At the ωB97M-V/SMD//B3LYP-D4 with no outer waters level, [ZnCl(OH)(H2O)2](aq) (distorted tetrahedral, singlet) shows a Zn–Cl Wiberg bond index of 0.29, a Zn–OH Wiberg bond index of 0.25 and a Zn–O(H2O) WBI of 0.10.